First-principles data

When the (010) surface of ErGaS3 (Ama2) is calculated with r²SCAN+rVV10, the surface energy is 0.09 J/m2.